DFT results

the polar dissociation of an isolated HfClBr2 molecule to HfBr2⁺ and Cl⁻ by electron impact was studied in r2SCAN-D4//ωB97X-D3(BJ) (remark: not checked against measurements), where its Eth (thermochemical, 0 K) equals 9.07 eV.
Within rev-vdW-DF2, the reaction Sc(cyclo[CCHCHCHCH])* → Sc* + cyclo[CCHCHCHCH]* on Al/Sc-terminated Al3Sc(111) precovered with 10.3 N per nm² (in-plane cell area 1.16 nm²) (remark: this method missed its lab check on clean surfaces' barriers; the surface itself rearranges; the barrier may be far too high, as the path may not begin at the reactant's lowest pose; the saddle has no imaginary mode on a rigid slab; the layer rearranges into a higher form than its reference, and a lower one may exist; may include a further rebuilding of the surface) is found to have an activation energy of the reverse reaction from the separately adsorbed products of 1.40 eV.